We ran r²SCAN+rVV10 on one N2 molecule in amorphous Y2Si2O7 (at one cell's lowest site, centred 2.39 Å from the nearest atom of the undisturbed glass, closest contact N to O 2.54 Å, at rest) (remark: a learned potential made the glass) and found that its highest harmonic vibrational wavenumber of the guest in the rigid glass is 2460 cm⁻¹, its harmonic wavenumber ν̃ of the 2nd highest guest mode in a rigid glass matrix is 300 cm⁻¹, its ω<sub>harm</sub> of the guest (3rd highest mode, fixed host) is 260 cm⁻¹, its harmonic wavenumber ν̃ of the 4th highest guest mode in a rigid glass matrix is 230 cm⁻¹, its harmonic wavenumber ν̃ of the 5th highest guest mode in a rigid glass matrix is 220 cm⁻¹ and its harmonic wavenumber ν̃ of the 6th highest guest mode in a rigid glass matrix is 160 cm⁻¹.
When one NH3 molecule in GeSe<sub>2</sub> glass (at rest in the deepest energy well of a single cell, centered 2.79 Å from the closest atom of the undisturbed matrix, with a closest contact of 1.99 Å between N and Ge) is calculated with r²SCAN+rVV10 (remark: a learned potential made the glass; bonds of the glass change), the highest harmonic vibrational wavenumber of the guest in the rigid glass is 3300 cm⁻¹, the harmonic wavenumber ν̃ of the 2nd highest guest mode in a rigid glass matrix is 3260 cm⁻¹, the ω<sub>harm</sub> of the guest (3rd highest mode, fixed host) is 3190 cm⁻¹, the harmonic wavenumber ν̃ of the 4th highest guest mode in a rigid glass matrix is 1570 cm⁻¹, the harmonic wavenumber ν̃ of the 5th highest guest mode in a rigid glass matrix is 1560 cm⁻¹ and the harmonic wavenumber ν̃ of the 6th highest guest mode in a rigid glass matrix is 1270 cm⁻¹.
We ran r²SCAN+rVV10 on one Kr atom in Nb<sub>2</sub>O<sub>5</sub> glass (at rest in the deepest energy well of a single cell, centered 2.6 Å from the closest atom of the undisturbed matrix, with a closest contact of 2.81 Å between Kr and O) (remark: a learned potential made the glass) and found that its highest harmonic vibrational wavenumber of the guest in the rigid glass is 140 cm⁻¹, its harmonic wavenumber ν̃ of the 2nd highest guest mode in a rigid glass matrix is 100 cm⁻¹ and its ω<sub>harm</sub> of the guest (3rd highest mode, fixed host) is 90 cm⁻¹.
We ran r²SCAN+rVV10 on one N2 molecule in amorphous TiSi2O6 (at one cell's lowest site, centred 2.55 Å from the nearest atom of the undisturbed glass, closest contact N to Ti 2.40 Å, at rest) (remark: a learned potential made the glass) and found that its highest harmonic vibrational wavenumber of the guest in the rigid glass is 2500 cm⁻¹, its harmonic wavenumber ν̃ of the 2nd highest guest mode in a rigid glass matrix is 270 cm⁻¹, its ω<sub>harm</sub> of the guest (3rd highest mode, fixed host) is 220 cm⁻¹, its harmonic wavenumber ν̃ of the 4th highest guest mode in a rigid glass matrix is 190 cm⁻¹, its harmonic wavenumber ν̃ of the 5th highest guest mode in a rigid glass matrix is 160 cm⁻¹ and its harmonic wavenumber ν̃ of the 6th highest guest mode in a rigid glass matrix is 90 cm⁻¹.
When one CH4 molecule in hydrogenated amorphous SiCN with 21 atomic percent hydrogen (simulated as Si<sub>46</sub>N<sub>32</sub>C<sub>26</sub>H<sub>28</sub>) (at one cell's bottleneck, in a ring of 9 Si, 4 C and 5 N atoms, centred 1.18 Å from the nearest atom of the undisturbed glass, closest contact H to H 1.65 Å, at the transition state) is calculated with r²SCAN+rVV10 (remark: the glass is a bond-switching model; for the intact gas, which may also react with the glass), the harmonic wavenumber ν̃ of the 13th highest guest mode in a rigid glass matrix is 410 cm⁻¹ and the harmonic wavenumber ν̃ of the 14th highest guest mode in a rigid glass matrix is 320 cm⁻¹.
When one He atom in amorphous In2O3 (at one cell's bottleneck, in a ring of 4 In and 4 O atoms, centred 1.41 Å from the nearest atom of the undisturbed glass, closest contact He to In 2.17 Å, at the transition state) is calculated with r²SCAN+rVV10 (remark: a learned potential made the glass; bonds of the glass change), the highest harmonic vibrational wavenumber of the guest in the rigid glass is 610 cm⁻¹ and the harmonic wavenumber ν̃ of the 2nd highest guest mode in a rigid glass matrix is 490 cm⁻¹.
We ran r²SCAN+rVV10 on one triplet O2 molecule in TiO<sub>2</sub> glass (at rest in the deepest energy well of a single cell, centered 2.29 Å from the closest atom of the undisturbed matrix, with a closest O–O contact of 2.48 Å) (remark: a learned potential made the glass; bonds of the glass change; the search can miss sites where the gas takes an electron or reacts) and found that its highest harmonic vibrational wavenumber of the guest in the rigid glass is 1590 cm⁻¹, its harmonic wavenumber ν̃ of the 2nd highest guest mode in a rigid glass matrix is 270 cm⁻¹, its ω<sub>harm</sub> of the guest (3rd highest mode, fixed host) is 250 cm⁻¹, its harmonic wavenumber ν̃ of the 4th highest guest mode in a rigid glass matrix is 210 cm⁻¹, its harmonic wavenumber ν̃ of the 5th highest guest mode in a rigid glass matrix is 150 cm⁻¹ and its harmonic wavenumber ν̃ of the 6th highest guest mode in a rigid glass matrix is 130 cm⁻¹.
When one triplet O2 molecule in SnO<sub>2</sub> glass (at rest in the deepest energy well of a single cell, centered 2.3 Å from the closest atom of the undisturbed matrix, with a closest O–O contact of 2.39 Å) is calculated with r²SCAN+rVV10 (remark: a learned potential made the glass; the search can miss sites where the gas takes an electron or reacts), the highest harmonic vibrational wavenumber of the guest in the rigid glass is 1580 cm⁻¹, the harmonic wavenumber ν̃ of the 2nd highest guest mode in a rigid glass matrix is 250 cm⁻¹, the ω<sub>harm</sub> of the guest (3rd highest mode, fixed host) is 230 cm⁻¹, the harmonic wavenumber ν̃ of the 4th highest guest mode in a rigid glass matrix is 200 cm⁻¹, the harmonic wavenumber ν̃ of the 5th highest guest mode in a rigid glass matrix is 150 cm⁻¹ and the harmonic wavenumber ν̃ of the 6th highest guest mode in a rigid glass matrix is 120 cm⁻¹.
When one CH4 molecule in GeS<sub>2</sub> glass (transition-state structure in one cell's limiting constriction, whose centre lies 2.28 Å from the nearest atom of the undistorted network, shortest contact 2.67 Å from guest H to host S) is calculated with r²SCAN+rVV10 (remark: a learned potential made the glass; what the saddle joins is unconfirmed; the barrier is only a lower bound for its path; one of the path's saddles is unconfirmed, so the barrier may be too low), the highest harmonic vibrational wavenumber of the guest in the rigid glass is 3170 cm⁻¹, the harmonic wavenumber ν̃ of the 2nd highest guest mode in a rigid glass matrix is 3150 cm⁻¹, the ω<sub>harm</sub> of the guest (3rd highest mode, fixed host) is 3130 cm⁻¹, the harmonic wavenumber ν̃ of the 4th highest guest mode in a rigid glass matrix is 3020 cm⁻¹, the harmonic wavenumber ν̃ of the 5th highest guest mode in a rigid glass matrix is 1530 cm⁻¹ and the harmonic wavenumber ν̃ of the 6th highest guest mode in a rigid glass matrix is 1520 cm⁻¹.
When one triplet O2 molecule in borosilicate glass with an atomic ratio B:Si = 4:15 (modeled as Si<sub>30</sub>B<sub>8</sub>O<sub>72</sub>) (at rest in the deepest energy well of a single cell, centered 3.22 Å from the closest atom of the undisturbed matrix, with a closest contact of 3.16 Å between O and B) is calculated with r²SCAN+rVV10 (remark: the glass is a bond-switching model; the search can miss sites where the gas takes an electron or reacts), the highest harmonic vibrational wavenumber of the guest in the rigid glass is 1630 cm⁻¹, the harmonic wavenumber ν̃ of the 2nd highest guest mode in a rigid glass matrix is 70 cm⁻¹, the ω<sub>harm</sub> of the guest (3rd highest mode, fixed host) is 60 cm⁻¹, the harmonic wavenumber ν̃ of the 4th highest guest mode in a rigid glass matrix is 50 cm⁻¹, the harmonic wavenumber ν̃ of the 5th highest guest mode in a rigid glass matrix is 40 cm⁻¹ and the harmonic wavenumber ν̃ of the 6th highest guest mode in a rigid glass matrix is 40 cm⁻¹.
When one NH3 molecule in As<sub>2</sub>Se<sub>3</sub> glass (at rest in the deepest energy well of a single cell, centered 2.97 Å from the closest atom of the undisturbed matrix, with a closest contact of 2.64 Å between N and As) is calculated with r²SCAN+rVV10 (remark: a learned potential made the glass), the highest harmonic vibrational wavenumber of the guest in the rigid glass is 3540 cm⁻¹, the harmonic wavenumber ν̃ of the 2nd highest guest mode in a rigid glass matrix is 3520 cm⁻¹, the ω<sub>harm</sub> of the guest (3rd highest mode, fixed host) is 3400 cm⁻¹, the harmonic wavenumber ν̃ of the 4th highest guest mode in a rigid glass matrix is 1610 cm⁻¹, the harmonic wavenumber ν̃ of the 5th highest guest mode in a rigid glass matrix is 1600 cm⁻¹ and the harmonic wavenumber ν̃ of the 6th highest guest mode in a rigid glass matrix is 1080 cm⁻¹.
We ran r²SCAN+rVV10 on one He atom in GeO<sub>2</sub> glass (at rest in the deepest energy well of a single cell, centered 3.09 Å from the closest atom of the undisturbed matrix, with a closest contact of 3.08 Å between He and O) (remark: a learned potential made the glass) and found that its highest harmonic vibrational wavenumber of the guest in the rigid glass is 100 cm⁻¹ and its harmonic wavenumber ν̃ of the 2nd highest guest mode in a rigid glass matrix is 70 cm⁻¹.
When one N2 molecule in silicon-rich hydrogenated amorphous silicon nitride (SiN:H) with 13% H (modelled as Si52N56H16) (at one cell's lowest site, centred 2.39 Å from the nearest atom of the undisturbed glass, closest contact N to H 2.32 Å, at rest) is calculated with r²SCAN+rVV10 (remark: the glass is a bond-switching model; for the intact gas, which may also react with the glass), the highest harmonic vibrational wavenumber of the guest in the rigid glass is 2450 cm⁻¹, the harmonic wavenumber ν̃ of the 2nd highest guest mode in a rigid glass matrix is 220 cm⁻¹, the ω<sub>harm</sub> of the guest (3rd highest mode, fixed host) is 180 cm⁻¹, the harmonic wavenumber ν̃ of the 4th highest guest mode in a rigid glass matrix is 130 cm⁻¹, the harmonic wavenumber ν̃ of the 5th highest guest mode in a rigid glass matrix is 120 cm⁻¹ and the harmonic wavenumber ν̃ of the 6th highest guest mode in a rigid glass matrix is 70 cm⁻¹.
When one Kr atom in organosilica glass (SiCOH) with equimolar CH3 and Si (model composition Si<sub>22</sub>C<sub>22</sub>O<sub>33</sub>H<sub>66</sub>) (at rest in the deepest energy well of a single cell, centered 2.84 Å from the closest atom of the undisturbed matrix, with a closest contact of 2.95 Å between Kr and H) is calculated with r²SCAN+rVV10 (remark: the glass is a bond-switching model), the highest harmonic vibrational wavenumber of the guest in the rigid glass is 50 cm⁻¹, the harmonic wavenumber ν̃ of the 2nd highest guest mode in a rigid glass matrix is 40 cm⁻¹ and the ω<sub>harm</sub> of the guest (3rd highest mode, fixed host) is 30 cm⁻¹.
When one Kr atom in HfAl<sub>2</sub>O<sub>5</sub> glass (at rest in the deepest energy well of a single cell, centered 2.19 Å from the closest atom of the undisturbed matrix, with a closest contact of 2.75 Å between Kr and O) is calculated with r²SCAN+rVV10 (remark: a learned potential made the glass), the highest harmonic vibrational wavenumber of the guest in the rigid glass is 160 cm⁻¹, the harmonic wavenumber ν̃ of the 2nd highest guest mode in a rigid glass matrix is 150 cm⁻¹ and the ω<sub>harm</sub> of the guest (3rd highest mode, fixed host) is 80 cm⁻¹.
When one Kr atom in amorphous Al2SiO5 (at one cell's bottleneck, in a ring of 4 Al, 2 Si and 6 O atoms, centred 1.93 Å from the nearest atom of the undisturbed glass, closest contact Kr to O 2.62 Å, at the transition state) is calculated with r²SCAN+rVV10 (remark: a learned potential made the glass; bonds of the glass change; one of the path's saddles is unconfirmed, so the barrier may be too low), the highest harmonic vibrational wavenumber of the guest in the rigid glass is 210 cm⁻¹ and the harmonic wavenumber ν̃ of the 2nd highest guest mode in a rigid glass matrix is 180 cm⁻¹.
We ran r²SCAN+rVV10 on one H2 molecule in GeSe glass (transition-state structure in one cell's limiting constriction, whose centre lies 2.4 Å from the nearest atom of the undistorted network, shortest contact 2.49 Å from guest H to host Se) (remark: a learned potential made the glass; the top is approximate, as no saddle converged) and found that its highest harmonic vibrational wavenumber of the guest in the rigid glass is 4260 cm⁻¹, its harmonic wavenumber ν̃ of the 2nd highest guest mode in a rigid glass matrix is 570 cm⁻¹, its ω<sub>harm</sub> of the guest (3rd highest mode, fixed host) is 370 cm⁻¹, its harmonic wavenumber ν̃ of the 4th highest guest mode in a rigid glass matrix is 330 cm⁻¹ and its harmonic wavenumber ν̃ of the 5th highest guest mode in a rigid glass matrix is 230 cm⁻¹.
We ran r²SCAN+rVV10 on one Ar atom in Ta<sub>3</sub>N<sub>5</sub> glass (at rest in the deepest energy well of a single cell, centered 2.61 Å from the closest atom of the undisturbed matrix, with a closest contact of 2.70 Å between Ar and N) (remark: a learned potential made the glass; bonds of the glass change) and found that its highest harmonic vibrational wavenumber of the guest in the rigid glass is 220 cm⁻¹, its harmonic wavenumber ν̃ of the 2nd highest guest mode in a rigid glass matrix is 190 cm⁻¹ and its ω<sub>harm</sub> of the guest (3rd highest mode, fixed host) is 140 cm⁻¹.
When one Ne atom in amorphous ZrSiO4 (at one cell's bottleneck, in a ring of 2 Zr, 4 Si and 6 O atoms, centred 1.61 Å from the nearest atom of the undisturbed glass, closest contact Ne to O 2.32 Å, at the transition state) is calculated with r²SCAN+rVV10 (remark: a learned potential made the glass), the highest harmonic vibrational wavenumber of the guest in the rigid glass is 360 cm⁻¹ and the harmonic wavenumber ν̃ of the 2nd highest guest mode in a rigid glass matrix is 180 cm⁻¹.
We ran r²SCAN+rVV10 on one He atom in LaAlO<sub>3</sub> glass (at one cell's lowest site, centred 2.56 Å from the nearest atom of the undisturbed glass, closest contacts He to O 2.62 Å and He to O 2.62 Å, at rest) (remark: a learned potential made the glass) and found that its highest harmonic vibrational wavenumber of the guest in the rigid glass is 370 cm⁻¹, its harmonic wavenumber ν̃ of the 2nd highest guest mode in a rigid glass matrix is 320 cm⁻¹ and its ω<sub>harm</sub> of the guest (3rd highest mode, fixed host) is 150 cm⁻¹.
When one Ne atom in InGaZnO<sub>4</sub> glass (at one cell's bottleneck, in a ring of 2 Ga, 2 In, 1 Zn and 5 O atoms, centred 1.79 Å from the nearest atom of the undisturbed glass, closest contact Ne to O 2.31 Å, at the transition state) is calculated with r²SCAN+rVV10 (remark: a learned potential made the glass; bonds of the glass change), the highest harmonic vibrational wavenumber of the guest in the rigid glass is 360 cm⁻¹ and the harmonic wavenumber ν̃ of the 2nd highest guest mode in a rigid glass matrix is 330 cm⁻¹.